r2SCAN predicts that Cd4S2SeTe (space group P3m1) has a K0 of 52 GPa. MACE-MPA-0+D3(BJ) (machine-learned potential) predicts that Cd2SiGeO6 (space group R-3) (ordered R-3 structure with 100% unlike-atom pairs) has a K0 of 163 GPa. SevenNet-0 (machine-learned potential) gives Ti2Ni4ZnAl (space group P-3m1) a K0 of 168 GPa. PET-OMat-S (machine-learned potential) gives YCo2P2 (space group P4/nmm) a K0 of 157 GPa. rVV10 gives C8H10INO (space group P-1) a K0 of 17 GPa. PET-MAD-S 1.6 (machine-learned potential) gives Ga4PBi3 (space group R3m) a K0 of 47 GPa. MEAM (force field) gives Mn2Fe5Ni (space group P4mm) a K0 of 161 GPa. MACE-MPA-0 (machine-learned potential) predicts that USnS (space group P4/nmm) has a K0 of 71 GPa. PET-OMat-S (machine-learned potential) gives Ba4PtAu (space group C2/m) a K0 of 12 GPa. PET-OMat-S (machine-learned potential) predicts that InBP2 (space group P3m1) has a K0 of 84 GPa. MACE-MPA-0 (machine-learned potential) predicts that SbAlAs2 (space group P3m1) (remark: doubtful: the cell is unstable against strain in DFT) has a K0 of 33 GPa. PET-MAD-S 1.6 (machine-learned potential) gives Mg3Au4Al (space group I4/mmm) a K0 of 93 GPa. EAM (force field) gives PtAu4Mg4 (space group I4/mmm) (remark: doubtful: it relaxed to a cell whose proportions differ from the given one's by over 8%) a K0 of 88 GPa. PET-MAD-S 1.6 (machine-learned potential) gives CaGeTe2 (space group P4/mmm) a K0 of 45 GPa. BEEF-vdW predicts that SbAsTe3 (space group C2/m) has a K0 of 22 GPa. AM05 predicts that Ti2Te (space group P6_3/mmc) has a K0 of 103 GPa. PBEsol predicts that In2Ga2AsSb3 (space group R-3m) (on the lattice of In2Ga2PSb3) has a K0 of 71 GPa. PBEsol gives MgSc2SiO6 (space group R-3) a K0 of 152 GPa. r2SCAN gives RhCu2Al3 (space group P-3m1) a K0 of 162 GPa. MACE-MPA-0 (machine-learned potential) gives Mg2Be3Se4Te (space group Imm2) a K0 of 62 GPa. r2SCAN gives Zr2AlC MAX phase (space group P6_3/mmc) a K0 of 131 GPa. PBEsol predicts that TlUF6 (space group R-3) has a K0 of 13 GPa. Stillinger-Weber (force field) predicts that CdHg3S3Se (space group Amm2) has a K0 of 63 GPa. r2SCAN gives NbCu2 (space group I4/mmm) a K0 of 168 GPa. r2SCAN gives TaPt6Sn (space group P4/mmm) (keeping the TaPt6Ga lattice) a K0 of 303 GPa. MACE-MPA-0 (machine-learned potential) gives In6GaAs2Sb5 (space group R3m) a K0 of 43 GPa. PET-OMAD-S (machine-learned potential) gives Cu2HgPbS2Te2 (space group Fmm2) a K0 of 54 GPa. PET-OMat-S (machine-learned potential) gives MnCr6Ga6 (space group Immm) a K0 of 128 GPa. PET-MAD-S 1.6 (machine-learned potential) predicts that In6PAs5 (space group C222) has a K0 of 57 GPa. MACE-MPA-0 (machine-learned potential) predicts that YWO4 (space group Cmmm) has a K0 of 169 GPa. r2SCAN gives BiCsSe2 (space group R-3m) a K0 of 35 GPa. PBEsol predicts that Pd2Al (space group C2/m) has a K0 of 180 GPa.